First-principles data

| Formula | Symmetry | Theory | Remark | Formation energy referenced to the R3 phases of Sr2TlInBr6 and Sr2TlInCl6 [meV/atom] |
|---|---|---|---|---|
| Sr2TlInBr5Cl | No. 1 | HSE06 | doubtful: it includes the strain energy of another functional's geometry | 0.561 |